First-principles data

CaNiO3 (space group Pnma) was studied in r²SCAN+U, where its energy above competing phases equals 18 meV/atom.

NaHf2Ta2Al13Si (space group P4/nmm) was studied in r2SCAN, where its energy above competing phases equals 15 meV/atom and its states at Fermi level equals 0.17 per eV per atom.

Within r²SCAN+rVV10, Rb31Ga(BF4)2Br24Cl6 (space group R3m) is found to have an energy above competing phases of 23 meV/atom.

Within HSE06, Cu8Mo3O16(SO4) (space group Pm) is found to have an energy above competing phases of 27 meV/atom.

Within r²SCAN+rVV10, Si9C9F (space group P-3m1) is found to have an energy above competing phases of 29 meV/atom.

Ti9N7 (space group C2/m) was studied in r2SCAN, where its energy above competing phases equals 6 meV/atom, its cohesive energy equals 6.52 eV/atom and its states at Fermi level equals 0.47 per eV per atom.

Ba2BiInSeS4 (space group Cmc2_1) was studied in r²SCAN+rVV10, where its energy above competing phases equals -5 meV/atom.

Within r2SCAN, Pb8Zr7TcO23F (space group P1) (remark: with spin-orbit coupling) is found to have an energy above competing phases of 78 meV/atom.

Pb12O17 (space group P1) was studied in r2SCAN (remark: with spin-orbit coupling), where its energy above competing phases equals 31 meV/atom.

La4GeN3 (space group P2_1/m) was studied in r2SCAN, where its energy above competing phases equals 27 meV/atom and its states at Fermi level equals 0.29 per eV per atom.